Crystal  Symmetry  Functional  Result
KBPO4F  Cc  r2SCAN meta-GGA  minimum B–F interatomic distance 1.42 Å; minimum B–O interatomic distance 1.45 Å; minimum P–O interatomic distance 1.48 Å; minimum K–F interatomic distance 2.68 Å
YbBi₂O₄Cl  P4/mmm, No. 123  r2SCAN meta-GGA  minimum Bi–O interatomic distance 2.22 Å; minimum Yb–O interatomic distance 2.35 Å; minimum Bi–Cl interatomic distance 3.37 Å
Gd₃Bi₂O₈  Cm, No. 8  r2SCAN meta-GGA  minimum Gd–O interatomic distance 2.17 Å; minimum Bi–O interatomic distance 2.18 Å
Ag₂ZnSiTe₄  I-42m, No. 121  r²SCAN+rVV10  minimum Si–Te interatomic distance 2.54 Å; minimum Zn–Te interatomic distance 2.68 Å; minimum Ag–Te interatomic distance 2.75 Å